Calculated properties

amorphous In-Zn oxide (In:Zn = 1:1), Zn atom (bonded to 4 O; 3.46 Å from the defect) at an O vacancy holding one H (charge +1; as H on metal; the missing O was bonded to 3 In and 1 Zn; nearest metals Zn at 2.0 Å, In at 2.2 Å, In at 2.2 Å, In at 2.7 Å and Zn at 3.3 Å); r²SCAN (remark: not checked against measurements; a learned potential made the glass; without the cell's charged background, about 0.2 eV higher per unit of positive charge; with the core hole its sign may differ); Zn 1s BE shift (initial state only) vs. mean Zn BE of the defect-free film -0.32 eV; initial-state zinc 1s core-electron binding energy minus that of the same atom without the defect -0.06 eV
a Si dangling bond (backed by three Si) near the interface of Al-doped HfO2/SiO2 on Si(001), 0.7 Å into the Si from interface 4, the lower (001) face of Si against SiO2; HSE06 (remark: one site in one model; shallow levels aren't counted); stable defect charge at EF − EV = 0, with EV that of Si 1 e; stable charge state with the Fermi level at the conduction band minimum of Si -1 e